Simulation summary

TiMnIrGe (#216); PET-OMat-S (machine-learned potential); isotropic aggregate VP 5.566 km/s; transverse sound velocity vt of the polycrystalline aggregate 3.048 km/s; θD^el 424.4 K
GdNi4Si (#65); PBEsol; isotropic aggregate VP 5.554 km/s; transverse sound velocity vt of the polycrystalline aggregate 2.952 km/s; θD^el 415.2 K
TiNb2Sn (F-43m); PBEsol; isotropic aggregate VP 4.961 km/s; transverse sound velocity vt of the polycrystalline aggregate 1.939 km/s; θD^el 250.9 K
CuAgZnBr4 (#16); PBEsol; isotropic aggregate VP 2.522 km/s; transverse sound velocity vt of the polycrystalline aggregate 1.191 km/s; θD^el 133.0 K
TiRhAs (#216); PET-OMAD-S (machine-learned potential); isotropic aggregate VP 5.741 km/s; transverse sound velocity vt of the polycrystalline aggregate 2.723 km/s; θD^el 358.1 K
double perovskite Ba2MgMoO6; r²SCAN; isotropic aggregate VP 6.325 km/s; transverse sound velocity vt of the polycrystalline aggregate 3.668 km/s; θD^el 511.9 K
Co3Pt3Ni2 (#71); PBEsol; isotropic aggregate VP 5.172 km/s; transverse sound velocity vt of the polycrystalline aggregate 2.754 km/s; θD^el 396.4 K
YZrTiNi9 (#160); PBEsol; isotropic aggregate VP 5.941 km/s; transverse sound velocity vt of the polycrystalline aggregate 3.069 km/s; θD^el 437.1 K
Rh3Ni (#139); PBEsol; isotropic aggregate VP 6.198 km/s; transverse sound velocity vt of the polycrystalline aggregate 3.428 km/s; θD^el 485.9 K
cubic TiS2 (Fd-3m); SG4; isotropic aggregate VP 5.279 km/s; transverse sound velocity vt of the polycrystalline aggregate 3.075 km/s; θD^el 384.9 K [measured: TiS2 (P-3m1): Debye temperature = 234 K (calorimetric, from T^3 term below 7 K, low-temperature heat capacity)]
HfZrMoSi2 (#65); PBEsol; isotropic aggregate VP 6.303 km/s; transverse sound velocity vt of the polycrystalline aggregate 3.725 km/s; θD^el 482.4 K
KRbU2O6 (Fm-3m); PBEsol; isotropic aggregate VP 5.699 km/s; transverse sound velocity vt of the polycrystalline aggregate 3.120 km/s; θD^el 412.1 K
ordered InAl2.5Ga0.5BP5 (#8); PET-OMat-S (machine-learned potential); isotropic aggregate VP 6.593 km/s; transverse sound velocity vt of the polycrystalline aggregate 3.668 km/s; θD^el 447.7 K
ZnAlGaSiAs4 (#82); rVV10; isotropic aggregate VP 5.164 km/s; transverse sound velocity vt of the polycrystalline aggregate 3.024 km/s; θD^el 349.7 K
MgFeRhPt (#216); PET-OMat-S (machine-learned potential); isotropic aggregate VP 4.649 km/s; transverse sound velocity vt of the polycrystalline aggregate 2.358 km/s; θD^el 322.4 K
MgLaYAl (F-43m); MACE-MPA-0 (machine-learned potential); isotropic aggregate VP 4.581 km/s; transverse sound velocity vt of the polycrystalline aggregate 2.662 km/s; θD^el 293.2 K
ZnCd2In3P3Se3 (Cm); PBEsol; isotropic aggregate VP 4.272 km/s; transverse sound velocity vt of the polycrystalline aggregate 2.203 km/s; θD^el 248.7 K
CoNi2Cu (#166); PBEsol; isotropic aggregate VP 6.061 km/s; transverse sound velocity vt of the polycrystalline aggregate 3.223 km/s; θD^el 488.2 K
Ba2Mn2CoNiP4 (#21); PBEsol; isotropic aggregate VP 5.487 km/s; transverse sound velocity vt of the polycrystalline aggregate 3.225 km/s; θD^el 410.4 K
fluorite-type PtSn2 (Fm-3m); PET-MAD-S 1.6 (machine-learned potential); isotropic aggregate VP 3.197 km/s; transverse sound velocity vt of the polycrystalline aggregate 1.464 km/s; θD^el 173.6 K
V2CrRh5 (Amm2); r²SCAN (remark: not the ground state); isotropic aggregate VP 6.203 km/s; transverse sound velocity vt of the polycrystalline aggregate 3.329 km/s; θD^el 465.5 K
Mg4As3P5 (P1); PBEsol; isotropic aggregate VP 5.345 km/s; transverse sound velocity vt of the polycrystalline aggregate 2.668 km/s; θD^el 307.4 K
LiMgLa2Au4Zn4 (#12); PBEsol; isotropic aggregate VP 3.079 km/s; transverse sound velocity vt of the polycrystalline aggregate 1.387 km/s; θD^el 173.1 K
Lu4Sc2IrO12 (#1); PBEsol; isotropic aggregate VP 5.472 km/s; transverse sound velocity vt of the polycrystalline aggregate 2.871 km/s; θD^el 416.2 K